Simulation summary

When Ti₉Te₁₆ (P2/m) is calculated with r2SCAN+rVV10, the minimum Ti–Te interatomic distance is 2.72 Å.